The reaction [C6H6N]* + Mo(CO)6 → [C6H6N]Mo(CO)5* + CO at a full inhibitor layer of aniline (bound by aniline → C6H6N* + ½ H2; 4.5 per nm²), less one molecule per cell, on clean TiN (100) facet (1.78 nm² cell, gas at 10 Pa) was studied in transition-state theory on optB88-vdW//r2SCAN+rVV10 (remark: not checked against measurements; with estimated vibrations), where its log10 of the reverse rate constant in s⁻¹ (250 °C) equals 8.5 and its log10 of the reaction probability per collision (250 °C) equals -14.8.